Calculated properties

ωB97M-V//r2SCAN+rVV10 gives Mo(CO)6 on partially silylated alpha-cristobalite SiO2(101) with 2.4 OSiMe3 and 2.4 OH per nm² (molecular adsorption, coverage 0.61 nm⁻²) (remark: not checked against measurements; one of several forms of this termination) an adsorption energy E$_{ads}$ (negative = exothermic) of -0.54 eV. r2SCAN+rVV10 predicts that AlEt3 adsorbed on fluorinated monoclinic HfO2(-111), with 18.3 F per nm² (intact molecule, surface coverage 0.76 nm^-2) (remark: not checked against measurements; partly dissociated, with a bond stretched by over 18%; counts from the monomer, though the vapour can be largely dimers; the surface is metastable, as it has a lower form; a bond of the surface opens) has an adsorption energy E$_{ads}$ (negative = exothermic) of -1.26 eV.